SrLaPt2P2 in P-3m1 was studied in vdW-DF-cx, where its formation energy equals -1.29 eV/atom.